Calculated properties

Q: What does PET-OMAD-S (machine-learned potential) give for La₄Ge₂SSe (space group Cmmm, no. 65) (remark: without LO-TO splitting)?
A: The maximum zone-center phonon frequency (no LO-TO splitting) is 205 cm⁻¹.

Task: estimate the MACE-MPA-0 (machine-learned potential) result for Ir3InB (space group R-3m) (remark: without LO-TO splitting).
Answer: maximum zone-center phonon frequency (no LO-TO splitting) 544 cm⁻¹

Task: estimate the PET-OMat-S (machine-learned potential) result for NiPt₄Al₅ (space group P3m1, no. 156) (remark: without LO-TO splitting).
Answer: maximum zone-center phonon frequency (no LO-TO splitting) 397 cm⁻¹

Q: What does MACE-MPA-0 (machine-learned potential) give for Sc2Nb2O7 (space group Fd-3m) (remark: without LO-TO splitting)?
A: The maximum zone-center phonon frequency (no LO-TO splitting) is 650 cm⁻¹.